Simulation summary

Within r2SCAN+rVV10, HfCl4 adsorbed on a full inhibitor layer of aniline (bound by aniline → C6H6N* + ½ H2; 2.0 per nm²), less one molecule per cell, on Co (0001), bare (simulation cell cross-section 1.47 nm²) is found to have a shortest distance from the molecule's Cl to the surface's Co of 2.47 Å, a shortest distance from the molecule's Hf to the surface's Co of 2.38 Å, a height of the precursor's Hf above the undisturbed layer's top heavy atom of 0.0 Å and a net Bader charge of the adsorbed molecule of -0.63 e.